DFT results

Formula & Space group & System & Functional & Result \\
\hline
Mg$_{4}$La$_{4}$BiAs$_{3}$O$_{2}$ & Amm2 & - & DFT-LDA & density of states within about 0.4 eV of the Fermi level 0.449 states/eV per atom \\
CrWRh$_{10}$ & Cm & - & WC & density of states within about 0.4 eV of the Fermi level 1.106 states/eV per atom \\
Pd3Pt3Ge8 & Pm & Pm order with 75% unlike pairs & r2SCAN meta-GGA & density of states within about 0.4 eV of the Fermi level 0.338 states/eV per atom; energy relative to the P2/m order with 100% unlike pairs -2.653 meV/atom \\
Ni$_{4}$CuAgIn$_{6}$ & P2/m & under uniaxial strain of +0.8% in the [100] direction & vdW-DF2 & density of states within about 0.4 eV of the Fermi level 0.459 states/eV per atom \\
In$_{2}$Pt & I4/mcm & - & AM05 & density of states within about 0.4 eV of the Fermi level 0.404 states/eV per atom \\
Ge5Si10C & P3m1 & +1% biaxial strain in the (0001) plane & GFN1-xTB (tight binding) & density of states within about 0.4 eV of the Fermi level 0.160 states/eV per atom; energy relative to the unstrained cell 2.530 meV/atom; mean in-plane stress, positive in tension 1.797 GPa \\
IrGe$_{4}$ & P3$_{1}$21 & -3% biaxial strain parallel to (0001) & N12 & density of states within about 0.4 eV of the Fermi level 0.259 states/eV per atom \\
Hf$_{2}$AlO$_{5}$ & Cmcm & using the Ti$_{2}$AlO$_{5}$ cell parameters & SG4 & density of states within about 0.4 eV of the Fermi level 0.140 states/eV per atom \\
Mo$_{4}$Ru$_{2}$NiAl$_{9}$ & P4mm & using the Ti$_{4}$Ru$_{2}$NiAl$_{9}$ cell parameters & DFT (PBEsol) & density of states within about 0.4 eV of the Fermi level 0.909 states/eV per atom \\
tetragonal SRO327 & - & [110], [001] shear strain component = +3.6% & HSE06 hybrid DFT & density of states within about 0.4 eV of the Fermi level 0.170 states/eV per atom; spin polarisation near the Fermi level -96.73 %; largest spin moment on one atom 1.253 μB; energy relative to the unstrained cell 3.684 meV/atom; shear stress 2.516 GPa \\
Pt$_{3}$ZrTeSe$_{7}$ & P3m1 & under 2 GPa pressure & rev-vdW-DF2 & density of states within about 0.4 eV of the Fermi level 0.317 states/eV per atom \\
TaAg$_{6}$Al$_{5}$ & Cmmm & using the TaRu$_{6}$Al$_{5}$ cell parameters & HSE06 hybrid DFT & density of states within about 0.4 eV of the Fermi level 0.292 states/eV per atom \\
Sr$_{2}$PdLiAs$_{2}$ & Pmmn & - & r2SCAN meta-GGA & density of states within about 0.4 eV of the Fermi level 0.290 states/eV per atom \\
CuVO$_{3}$ & Im$\bar{3}$ & +1.6% biaxial strain parallel to (111), zero out-of-plane strain & r2SCAN meta-GGA & density of states within about 0.4 eV of the Fermi level 0.538 states/eV per atom; energy relative to the unstrained cell 7.558 meV/atom; mean in-plane stress, positive in tension 8.282 GPa \\
VSn$_{3}$Se$_{8}$ & P$\bar{3}$m1 & - & rev-vdW-DF2 & density of states within about 0.4 eV of the Fermi level 0.585 states/eV per atom; spin polarisation near the Fermi level 27.54 %; largest spin moment on one atom 1.040 μB \\
Ni2AuCuIn8 & P422 & +1.5% shear strain between [001] and [110] & HSEsol & density of states within about 0.4 eV of the Fermi level 0.348 states/eV per atom \\